{"formula": "Sr2MgTeO6", "sg": "C2/m", "xc": "DFT-HSE06", "calculated lowest direct bandgap [eV]": 4.58, "calculated electronic band gap Eg with SOC included [eV]": 4.59}
{"formula": "CuIn5Se4S4", "sg": "F-43m, no. 216", "expt.": "CuIn5Se4S4 (phase not stated): band gap 1.3 eV (film, spray pyrolysis)", "xc": "DFT-HSE06", "calculated lowest direct bandgap [eV]": 0.35, "calculated electronic band gap Eg with SOC included [eV]": 0.18}